Simulation summary

1. AgIn5Po8 [P-42m]: mBJ theoretical excess of the least direct gap over the band gap in mBJ 0.00 eV
2. Hf$_3$Se$_2$S$_4$ [C2/m]: mBJ theoretical excess of the least direct gap over the band gap in mBJ 0.49 eV
3. Ba$_3$LaBi$_3$ [R3c]: mBJ theoretical excess of the least direct gap over the band gap in mBJ 0.00 eV
4. CsHg$_2$Br$_5$ [P2$_1$/m]: mBJ theoretical excess of the least direct gap over the band gap in mBJ 0.06 eV
5. TiAuGa [F-43m]: mBJ theoretical excess of the least direct gap over the band gap in mBJ 0.20 eV
6. CsInTe$_3$ [P2$_1$/c]: mBJ theoretical excess of the least direct gap over the band gap in mBJ 0.06 eV
7. Ba2AuN [P63/mmc]: mBJ theoretical excess of the least direct gap over the band gap in mBJ 0.09 eV
8. half-Heusler LiZnP: mBJ theoretical excess of the least direct gap over the band gap in mBJ 0.50 eV
9. Ra$_2$Sn [Pnma]: mBJ theoretical excess of the least direct gap over the band gap in mBJ 0.00 eV
10. Cs$_2$NiSb$_2$ [Cmcm]: mBJ theoretical excess of the least direct gap over the band gap in mBJ 0.04 eV
11. Cs$_2$NaLaAs$_2$ [Ibam]: mBJ theoretical excess of the least direct gap over the band gap in mBJ 0.02 eV